## AtCl3 [Cmc21], +5.4% shear strain between [100] and [001]
rVV10 results
remark: doubtful: it relaxed to a cell whose proportions differ from the given one's by over 8%
lowest optical phonon at the zone centre (negative if imaginary): 38.53 cm⁻¹

## SrCaTe$_2$ [#160]
PBEsol results
theoretical smallest direct gap: 2.192 eV

## In2Ga2AsSb3 [P-4m2], on the lattice of In2Al2AsSb3
MS1 results
theoretical band gap: 0.0 eV

## Rb2InBiI6 [R-3, no. 148], on the lattice of Cs2InBiI6
HSE06 results
theoretical smallest direct gap: 1.559 eV

## InAlS$_2$ [#2]
SCAN+rVV10 results
electron effective mass: 0.18 m_e

## CuAgB$_2$S$_4$ [#82], +1.2% (100) biaxial strain
PET-OMat-S+D3(BJ) (machine-learned potential) results
energy relative to the unstrained cell: 1.910 meV/atom
mean in-plane stress, positive in tension: 1.698 GPa

## Pd$_2$AuSn$_2$ [#164]
HSE06 results
formation energy: -0.5 eV/atom

## In$_3$AlAs$_4$ [#156], ε$_{biax}$ = +1.5% in the (0001) plane, all other strains zero
r²SCAN results
energy relative to the unstrained cell: 5.478 meV/atom
mean in-plane stress, positive in tension: 2.093 GPa